Calculated properties

Compound	Space group	System	Theory	Remark	Result	experiment
Sc4In2O9	P-3c1	holes	r²SCAN+SOC	-	S at carrier concentration 1e+18 cm⁻³ and T = 900 K 863 uV/K; S at carrier concentration 1e+19 cm⁻³ and T = 900 K 665 uV/K; S at carrier concentration 1e+20 cm⁻³ and T = 900 K 467 uV/K; S at carrier concentration 1e+21 cm⁻³ and T = 900 K 270 uV/K	-
NdMnO3	Pnma	-	r²SCAN+U	-	root mean square displacement (RMSD) of Nd along the crystallographic a axis at 298 K 0.073 angstrom; rms displacement u_rms of Nd along [010] at T = 298 K 0.066 angstrom; rms thermal displacement of Nd atoms parallel to c at 298 K 0.068 angstrom; root mean square displacement (RMSD) of Mn along the crystallographic a axis at 298 K 0.074 angstrom; rms displacement u_rms of Mn along [010] at T = 298 K 0.059 angstrom; rms thermal displacement of Mn atoms parallel to c at 298 K 0.059 angstrom	-
AgNi2VS4	P-42m	at T = 300 K	r²SCAN	-	phonon thermal conductivity in the a direction inside one 100 nm grain 1.4 W m-1 K-1; lattice thermal conductivity along the b axis within a single 100 nm grain 1.4 W m-1 K-1; intragrain lattice thermal conductivity along c for a grain size of 100 nm 0.92 W m-1 K-1	-
distorted perovskite SrHfS3	-	-	r²SCAN	-	per-axis rms displacement of Sr atoms from equilibrium at 0 K 0.046 angstrom; per-axis rms displacement of Hf atoms from equilibrium at 0 K 0.033 angstrom; per-axis rms displacement of S atoms from equilibrium at 0 K 0.053 angstrom	-
t-AlF3	-	-	r²SCAN	-	formation energy relative to the convex hull 23 meV atom⁻¹; cohesive energy 5.40 eV per atom; density 2.98 g/cc	AlF3 (R-3c): cohesive energy = 2067.5 kJ/mol (298 K, standard enthalpy of atomisation), density = 3.07 g/cm³ (288 to 298 K)
Ba3Cd2Sb4	C2/m	-	r²SCAN+SOC	The undoped crystal's own electrons and holes change the coefficient by 10 μV/K or more up to 10²⁰ per cm³ at 300 K, up to 10²⁰ at 600 K and up to 10²¹ at 900 K, and the second set's often at heavier doping and lower temperature too. Those values, of which some even have their sign reversed, hang on the overlap, and on giving electrons and holes the same relaxation time. r2SCAN can close a real gap. HSE06 gives these bands no gap	300 K conductivity-to-relaxation-time ratio (undoped) 17 ×10¹⁸ per Ω m s; 600 K conductivity-to-relaxation-time ratio (undoped) 21 ×10¹⁸ per Ω m s; 900 K conductivity-to-relaxation-time ratio (undoped) 25 ×10¹⁸ per Ω m s	-
BaSn2S5	Pccn	at 300 K	r²SCAN+rVV10	-	median phonon group velocity (heat-carrying modes, minimum-κ direction) 1.5 km s⁻¹; median τ_ph (heat carriers, lowest-κ direction) 19 ps	-
La2GeI2	R-3m	-	r²SCAN+rVV10	-	per-axis rms displacement of La atoms from equilibrium at 0 K 0.037 angstrom; per-axis rms displacement of Ge atoms from equilibrium at 0 K 0.044 angstrom; per-axis rms displacement of I atoms from equilibrium at 0 K 0.044 angstrom	-